First-principles data

Sc2Se2Te (space group Immm) / vdW-DF3-opt2 / hole mass (harmonic mean over directions) 0.220 m_e
Cd4S3O (space group Cm) / PBEsol / bulk modulus 65 GPa